Calculated properties

Ga3Al2Sb5 in R3m / PBEsol / calculated band gap Eg: 0.25 eV; vs measured: Al0.4Ga0.6Sb (alloy, F-43m): band gap 1.16 eV (300 K, cast ingot, p-type 8.6e17 to 2.8e18 cm-3, optical)
CsNa₂CuO₂ in I4/mmm / HSE06 / calculated band gap Eg: 3.54 eV
ordered Sc₀.₂₅In₀.₅Al₀.₂₅N in R3m / PBEsol / lattice parameter along the a axis: 3.159 Å / unit cell dimension c: 30.88 Å / volumetric mass density: 6.675 g/cm^3 / average nearest-neighbour interatomic distance: 2.208 Å
WCo2Ga in P4/mmm / PBEsol / lattice parameter along the a axis: 2.697 Å / unit cell dimension c: 6.621 Å / volumetric mass density: 12.81 g/cm^3 / average nearest-neighbour interatomic distance: 2.490 Å / mean bond length at the Co site for 12-fold coordination: 2.583 Å
FeCo2AlC in P4/mmm, +1% biaxial strain in the (100) plane / r2SCAN (remark: without LO-TO splitting) / ω_max(Γ): 674 1/cm
Cd6Se2TeS3 in P1 / PBEsol (remark: without LO-TO splitting) / ω_max(Γ): 275 1/cm
Rh₇Ga in Fm-3m, +1.6% strain applied along the [001] axis / PET-MAD-S 1.6 (machine-learned potential) (remark: without LO-TO splitting) / ω_max(Γ): 267 1/cm
La₂Ir in Pnnm / BLYP / volume: 35.1 Å³/atom
Mg₂ZnSTe₂ in Imm2 / PBEsol+D3 / wavenumber of the lowest-lying optical phonon at the Brillouin zone centre (negative if imaginary): 31.42 1/cm
BaSrGe in F-43m / PBEsol / longitudinal wave velocity of the polycrystalline aggregate: 3.119 km/s / polycrystalline transverse sound velocity: 1.702 km/s / θD from elastic constants: 166.8 K
CuBiOTe in P4/nmm, +1.5% strain applied along the [100] axis / HSE06 / calculated band gap Eg: 0.41 eV; vs measured: unstrained CuBiOTe (P4/nmm): band gap 0.4 eV (approximate value)
ordered Hf₁.₅Zr₁.₅Rh₂Cu in I4/mmm / LDA (VWN) / DOS near EF (about ±0.4 eV): 0.826 states/eV per atom
Ca₂Mg₃Pd₂ in C2/m / HSE06 / θD from elastic constants: 279.5 K
MgIn₂SnAs₄ in I-42m / LDA / volume: 27.2 Å³/atom
Ga₂O₃ in R-3, lattice parameters set to Al₂O₃ values / r²SCANh / calculated band gap Eg: 5.72 eV; vs measured: unstrained Ga2O3 (C2/m): band gap 4.9 eV (bulk)
HfZrZnIn in P4mm / SCAN / DOS near EF (about ±0.2 eV): 0.816 states/eV per atom / average electron speed at the Fermi level: 3.076 10⁵ m/s
ordered Cd₀.₂₅Hg₀.₂₅Zn₀.₅Se in P3m1 / optB86b-vdW (remark: doubtful: the gap is so narrow that the bands may be crossed or inverted) / calculated min. direct gap: 0.028 eV
ordered RbIBr₀.₅Cl₀.₅ in Cm, shear strain of +2.25% between the [001] and [010] directions / B1WC / calculated band gap Eg: 3.00 eV
AgSbO₂ in C2/c / r²SCAN+D4 / volume: 15.9 Å³/atom
Ca3Ga3Si2TaO14 in P321 / r²SCAN+rVV10 (remark: doubtful: it includes the strain energy of another functional's geometry) / heat of formation: -2.98 eV per atom
Sn₇C in Pm / r2SCAN / lattice parameter along the a axis: 7.215 Å / unit-cell parameter b: 4.329 Å / unit cell dimension c: 7.596 Å / volumetric mass density: 5.900 g/cm^3 / average nearest-neighbour interatomic distance: 2.527 Å / lattice angle β of the conventional cell: 90.34 deg
Sc4InSiC2 in P-6m2 / r²SCAN+SOC / volume: 17.5 Å³/atom
Mn2AlSi in I4mm / AM05 / DOS near EF (about ±0.2 eV): 0.585 states/eV per atom / average electron speed at the Fermi level: 2.099 10⁵ m/s
Li₂GaScO₄ in I-4, lattice parameters set to Li₂GaAlO₄ values / HSE06 / calculated min. direct gap: 6.570 eV
ordered K₀.₅Na₀.₅MgSi₂O₅F in C2/m, -3% strain applied along the [100] axis / HSE06 / calculated min. direct gap: 7.281 eV
TaMoRhPt in Pmmm / r2SCAN / wavenumber of the lowest-lying optical phonon at the Brillouin zone centre (negative if imaginary): 118.0 1/cm
MgZnPtO₄ in Imma / AM05 / volume: 11.0 Å³/atom
Bi₄Sb₂S₃ in P-3m1, ε_biax = +1.5% in the (0001) plane / PET-OMat-S+D3(BJ) (machine-learned potential) / wavenumber of the lowest-lying optical phonon at the Brillouin zone centre (negative if imaginary): 23.00 1/cm
ordered YTe₀.₅S₀.₅ in R3m / PET-OMat-S (machine-learned potential) / heat of formation: -1.72 eV per atom
ZnCd4S2Te3 in R3m / HSE06 / calculated min. direct gap: 0.948 eV
Hf₂WS₃Te₃ in P3m1 / rVV10 / volume: 25.1 Å³/atom
CsMgBi in P4/nmm / HSE06 / calculated band gap Eg: 1.02 eV